## CrMnP2 [Pmn21]
r2SCAN results
nearest neighbours (Mn–P): 2.36 Å
nearest neighbours (Cr–P): 2.39 Å